Calculated properties

DFT-PBE predicts that a (11-20) slab of 2H-LiNbS2 (6.7 Å film) has a surface energy of 1.4 J/m².
MEAM (force field) predicts that a (110) slab of MnFe2Co in P4mm (4.0 Å film) has a surface energy of 1.9 J/m².
DFT-PBEsol predicts that a (100) slab of TiW2 in Fmmm (4.8 Å film) (remark: doubtful: it includes the strain energy of another functional's geometry) has a surface energy of 3.3 J/m².
DFT-PBE gives a (101) slab of Ta2Co in I4/mcm (7.7 Å film) a surface energy of 2.8 J/m².
PBE+D3(BJ) predicts that a (001) slab of orthorhombic Ca2Sn (4.8 Å film) (remark: doubtful: it includes the strain energy of another functional's geometry) has a surface energy of 1.0 J/m².
DFT-PBEsol predicts that a (010) slab of BaPSe3 in P2_1/c (8.1 Å film) (remark: doubtful: it includes the strain energy of another functional's geometry) has a surface energy of 0.4 J/m².
EAM (force field) predicts that a (110) slab of CoNi2Cu in P4mm (3.5 Å film) has a surface energy of 1.9 J/m².
DFT-PBEsol gives a (100) slab of Sb2POCl in P4/nmm (3.9 Å film) a surface energy of 0.2 J/m².
DFT (LDA) gives a (0001) slab of Y2O3 in R-3c (12.5 Å film) (remark: doubtful: it includes the strain energy of another functional's geometry) a surface energy of 1.7 J/m². Experiment gives Y2O3 (cubic, Ia-3) a mean surface energy of 1.66 J/m² (surface enthalpy).
DFT-r2SCAN gives a (0001) slab of HgSn3 in P6_3/mmc (11.0 Å film) (remark: doubtful: it includes the strain energy of another functional's geometry) a surface energy of 0.3 J/m².
DFT-PBEsol predicts that a (110) slab of MgCuSn in F-43m (4.4 Å film) has a surface energy of 1.0 J/m².
DFT-PBEsol predicts that the (010) surface of MoPAs in Cmc21 (5.8 Å film) (remark: doubtful: it includes the strain energy of another functional's geometry) has a surface energy of 1.2 J/m².
DFT-PBE predicts that a (11-20) slab of HfWN2 in P-6m2 (7.3 Å film) (remark: doubtful: it includes the strain energy of another functional's geometry) has a surface energy of 2.4 J/m².
DFT-PBE predicts that a (11-20) slab of CaHfO2F2 in R3m (5.6 Å film) has a surface energy of 0.6 J/m².
vdW-DF-cx gives a (110) slab of Ge2N2O in Cmc2_1 (4.9 Å film) (remark: doubtful: it includes the strain energy of another functional's geometry) a surface energy of 1.4 J/m².
DFT-r2SCAN predicts that a (11-20) slab of Ba2N in R-3m (5.9 Å film) has a surface energy of 0.4 J/m².
r2SCAN+rVV10 gives a (010) slab of WGeSi in Cmcm (12.1 Å film) (remark: doubtful: it includes the strain energy of another functional's geometry) a surface energy of 2.3 J/m².
DFT-PBEsol gives the (100) surface of TiNbO4 in I-4m2 (7.8 Å film) a surface energy of 0.7 J/m².
TPSS gives a (100) slab of Pb2SSe in P4/nmm (8.6 Å film) (remark: doubtful: it includes the strain energy of another functional's geometry) a surface energy of 0.3 J/m².
EAM (force field) gives a (111) slab of α-Fe (4.0 Å film) a surface energy of 2.0 J/m². In the lab, Fe (Im-3m) shows a mean surface energy of 1.95 J/m².
DFT-PBE gives the (110) surface of NbMn2Al in Fm-3m (4.2 Å film) a surface energy of 2.2 J/m².
PET-OMAD-S (machine-learned potential) gives a (11-20) slab of Hg2SeTe in P3m1 (6.6 Å film) a surface energy of 0.1 J/m².
PBE+D3(BJ) gives a (11-20) slab of Al5P3As2 in R3m (7.9 Å film) (remark: doubtful: it includes the strain energy of another functional's geometry) a surface energy of 1.0 J/m².
DFT-PBE predicts that a (001) slab of CaF2 in Pnma (10.4 Å film) (remark: doubtful: it includes the strain energy of another functional's geometry) has a surface energy of 0.5 J/m². When CaF2 (phase not stated) is measured, the surface energy is 0.45 J/m² (78 K).
PET-MAD-S 1.6 (machine-learned potential) predicts that the (001) surface of Ta2NbC3 in Immm (14.1 Å film) has a surface energy of 3.6 J/m².
PET-MAD-S 1.6 (machine-learned potential) gives a (11-20) slab of AgCuAl3 in P3m1 (8.5 Å film) a surface energy of 1.0 J/m².
RPBE predicts that a (110) slab of cubic LiI (4.2 Å film) (remark: doubtful: it includes the strain energy of another functional's geometry) has a surface energy of 0.0 J/m².
PET-OMat-S (machine-learned potential) gives a (11-20) slab of GaAl2Sb3 in P3m1 (8.7 Å film) a surface energy of 0.5 J/m².
SevenNet-0 (machine-learned potential) gives a (11-20) slab of Ga5PAs2Sb2 in R3m (6.2 Å film) a surface energy of 0.4 J/m².
PET-MAD-S 1.6 (machine-learned potential) predicts that a (001) slab of AuGa in Pnma (6.3 Å film) has a surface energy of 0.8 J/m².
DFT-PBEsol predicts that a (11-20) slab of Sn2GeSeTe2 in P3m1 (6.5 Å film) (remark: doubtful: it includes the strain energy of another functional's geometry) has a surface energy of 0.5 J/m².
DFT-PBE gives the (110) surface of LaSb2 in Cmce (9.0 Å film) a surface energy of 0.8 J/m².